Within rev-vdW-DF2, B4P3N (space group Imm2) (remark: doubtful: the cell and its end members may not have kept one structure) is found to have an energy of mixing ΔE_mix (reference states: BN and BP, both in space group Fmm2) of 172.6 meV per atom.
Within MACE-MPA-0 (machine-learned potential), B2PN (space group Amm2) (remark: doubtful: it includes the strain energy of another functional's geometry) is found to have an energy of mixing ΔE_mix (reference states: BN and BP, both in space group Fmm2) of 454.6 meV per atom.